First-principles data

Calculations on orthorhombic ZnSnAsP (space group #24) (under uniaxial strain of +3.6% in the [100] direction, other dimensions fixed) with GLLB-SC yield a theoretical band gap of 0.55 eV.
Calculations on trigonal Ba3Mg2Cu2As4 (space group #164) (at the lattice parameters of Ba3Mg2Cu2Sb4) with PBE0 yield a theoretical band gap of 1.26 eV.
With PBEsol, we obtain for monoclinic DyHO2 (space group #11) a theoretical band gap of 0.00 eV.
With HSE06, we obtain for rhombohedral SrGeH6 (space group #166) a theoretical band gap of 1.48 eV.
Calculations on a two-dimensional (2D) nanosheet of ZrSnSe4 (ε_biax = +0.5% in plane) with LDA yield a theoretical band gap of 0.00 eV.
Calculations on tetragonal NpNi2Si2 (space group #139) (biaxially strained by +2.25% in the (110) plane, cell otherwise fixed) with r2SCAN yield a theoretical band gap of 0.00 eV.
With HSE06, we obtain for orthorhombic ZrV2S (space group #63) a theoretical band gap of 0.00 eV.
With r2SCAN, we obtain for CoPt (space group Pnma) a theoretical band gap of 0.00 eV. In experiments on CoPt (phase not stated), the band gap is 0 eV (metallic, no gap).
Calculations on orthorhombic CaLaAlSn (space group #38) with HSE06 yield a theoretical band gap of 0.00 eV.
With HSE06, we obtain for perovskite yttrium scandate (-3% [001] uniaxial strain) a theoretical band gap of 6.40 eV. In the lab, YScO3 (phase not stated) shows a band gap of 5.8 eV (film, co-sputtered on Ge).
With HSE06+D3(BJ), we obtain for YBrClI (space group P-1) (-1% uniaxial strain along [010]) a theoretical band gap of 3.50 eV.
Calculations on cubic Au3AsSe4 (space group #215) with HSE06 yield a theoretical band gap of 0.00 eV.
Calculations on triclinic ZrICl (space group #1) (P1 ordering) with r2SCAN+D3(BJ)+SOC yield a theoretical band gap of 0.50 eV.
With HSE06+D3(BJ), we obtain for triclinic C7H5Br2NO2 (space group #2) a theoretical band gap of 3.76 eV.
Calculations on tetragonal Pt2HfGe2 (space group #139) with PBEsol yield a theoretical band gap of 0.00 eV.
Calculations on FePO4 (space group C2) with LC-ωPBE yield a theoretical band gap of 9.81 eV.
With HSE06, we obtain for monoclinic Cs4RuO4 (space group #12) a theoretical band gap of 1.90 eV.
Calculations on orthorhombic PbCu2SiTe4 (space group #23) with HSE06 yield a theoretical band gap of 0.64 eV.
With r2SCAN, we obtain for trigonal MgPb2Zn3Te6 (space group #156) (at the lattice parameters of MgHg2Zn3Te6) a theoretical band gap of 0.65 eV.
Calculations on hexagonal HgCoS2 (space group #194) with LDA yield a theoretical band gap of 0.00 eV.
With r2SCAN, we obtain for orthorhombic Pt5Ge (space group #65) a theoretical band gap of 0.00 eV.
Calculations on CTe2 (space group Ibam) (started as Ibam) with HSE06 yield a theoretical band gap of 0.64 eV.
Calculations on rhombohedral Rb3K2AuSb2 (space group #166) with HSE06 yield a theoretical band gap of 1.39 eV.
Calculations on Y2SnTe4 (space group Cm) (at 1.5 GPa) with revM06 yield a theoretical band gap of 2.26 eV.